Simulation summary

Task: estimate the HSE12s result for CoNiB2 (Amm2) (at 12 GPa).
Answer: DOS near E_F (about ±0.2 eV) 0.292 states/eV per atom and mean Fermi speed 5.676 10⁵ m/s

Q: What does rev-vdW-DF2 give for Ba2LuPdO6 (Fm-3m, cubic)?
A: The DOS near E_F (about ±0.2 eV) is 0.951 states/eV per atom.

Q: What does vdW-DF3-opt2 give for CaAg2GaS4 (I-42m) (on the lattice of SrAg2GaS4)?
A: The DOS near E_F (about ±0.2 eV) is 0.316 states/eV per atom.

Q: What does DFT (PBEsol) give for Ba2InSi3 (Cm) (on the lattice of Ba2InGa3)?
A: The DOS near E_F (about ±0.2 eV) is 0.589 states/eV per atom, the ħω_p (directional average) is 2.493 eV and the mean ρ_0 × λ over crystal directions is 28.82 10⁻¹⁶ Ω m².

Task: estimate the DFT-LDA result for Ni2Cu2Al (I4/mmm, tetragonal) (+2% biaxial strain in the (001) plane, other dimensions held).
Answer: DOS near E_F (about ±0.2 eV) 0.450 states/eV per atom

Q: What does DFT (PBEsol) give for V4SnO2Se (P-6m2, hexagonal)?
A: The DOS near E_F (about ±0.2 eV) is 0.575 states/eV per atom, the arithmetic mean of the Voigt and Reuss shear moduli is 47.43 GPa, the Young's modulus E in the Hill approximation is 129.8 GPa, the C11 is 233.3 GPa, the C12 is 189.6 GPa and the C13 is 83.60 GPa.

Q: What does DFT-LDA give for CoNiGeSi3 (R3m, rhombohedral) (+1.6% uniaxial strain along [0001], other dimensions held)?
A: The DOS near E_F (about ±0.2 eV) is 0.192 states/eV per atom.

Task: estimate the WC result for Zr3Pt2PdZn3 (P-62m).
Answer: DOS near E_F (about ±0.2 eV) 0.651 states/eV per atom

Q: What does OFR2 give for AgNi2In (P6_3/mmc, hexagonal) (remark: doubtful: the average over energy may be far from the value at the Fermi level itself, and can even change the other way)?
A: The DOS near E_F (about ±0.2 eV) is 0.648 states/eV per atom.

Q: What does vdW-DF2 give for Cu5InP (P4/mmm)?
A: The DOS near E_F (about ±0.2 eV) is 0.346 states/eV per atom.

Task: estimate the DFT (PBEsol) result for LuAu4 (I4/mmm).
Answer: DOS near E_F (about ±0.2 eV) 0.405 states/eV per atom, arithmetic mean of the Voigt and Reuss shear moduli 31.83 GPa, Young's modulus E in the Hill approximation 88.52 GPa, C11 163.8 GPa, C12 130.5 GPa and C13 109.7 GPa

Task: estimate the DFT (r2SCAN) result for Y3N2 (P-3m1).
Answer: DOS near E_F (about ±0.2 eV) 0.296 states/eV per atom, ħω_p (directional average) 3.231 eV, in-plane Drude plasma frequency 3.812 eV, unscreened plasma frequency along c 1.497 eV, mean ρ_0 × λ over crystal directions 23.70 10⁻¹⁶ Ω m² and product of resistivity and electron mean free path in the ab plane 17.02 10⁻¹⁶ Ω m²

Q: What does HSE12 give for Ti3VC2As2 (P3m1, trigonal) (on the lattice of Ti3VC2Sb2)?
A: The DOS near E_F (about ±0.2 eV) is 0.346 states/eV per atom.

Q: What does DFT-LDA give for NbZrW (Imma, orthorhombic) (on the lattice of NbVW)?
A: The DOS near E_F (about ±0.2 eV) is 0.772 states/eV per atom.

Q: What does LAK give for tantalum diboride (TaB2) (I4_1/amd, tetragonal)?
A: The DOS near E_F (about ±0.2 eV) is 0.293 states/eV per atom.

Q: What does hybrid DFT (HSE06) give for HoCo3B2 (P6/mmm, hexagonal) (+1.5% uniaxial strain along [11-20]) (remark: doubtful)?
A: The DOS near E_F (about ±0.2 eV) is 0.171 states/eV per atom and the electron spin polarization in an energy window around E_F is 8.60 %.

Q: What does optB88-vdW give for TiNbNi2Zn2 (P-3m1, trigonal) (+2% uniaxial strain along [1-100], other dimensions held)?
A: The DOS near E_F (about ±0.2 eV) is 0.481 states/eV per atom.

Q: What does hybrid DFT (HSE06) give for WFe5 (P-62m) (on the lattice of WNi5)?
A: The DOS near E_F (about ±0.2 eV) is 0.534 states/eV per atom, the electron spin polarization in an energy window around E_F is -13.36 % and the highest spin magnetic moment among all atomic sites is 2.904 Bohr magnetons.

Task: estimate the WC result for Ca3Mg3In2 (P-62m, hexagonal) (remark: doubtful).
Answer: DOS near E_F (about ±0.2 eV) 0.548 states/eV per atom

Q: What does r2SCAN+rVV10 give for TiPdNiSi (F-43m)?
A: The DOS near E_F (about ±0.2 eV) is 0.577 states/eV per atom and the mean Fermi speed is 3.392 10⁵ m/s.

Q: What does WC+SOC give for Hf2RuAu (Fm-3m) (on the lattice of Hf2RuCu)?
A: The DOS near E_F (about ±0.2 eV) is 0.750 states/eV per atom and the mean Fermi speed is 4.993 10⁵ m/s.

Task: estimate the DFT-LDA result for SnSi3CGe3 (Amm2, orthorhombic).
Answer: DOS near E_F (about ±0.2 eV) 0.246 states/eV per atom

Q: What does AM05 give for Mn2C (I4/mcm)?
A: The DOS near E_F (about ±0.2 eV) is 1.204 states/eV per atom, the electron spin polarization in an energy window around E_F is 4.13 % and the highest spin magnetic moment among all atomic sites is 0.466 Bohr magnetons.

Task: estimate the AM05 result for Fe3Co4Ge (P4/mmm, tetragonal) (at 8 GPa).
Answer: DOS near E_F (about ±0.2 eV) 0.836 states/eV per atom, electron spin polarization in an energy window around E_F -55.55 % and highest spin magnetic moment among all atomic sites 2.701 Bohr magnetons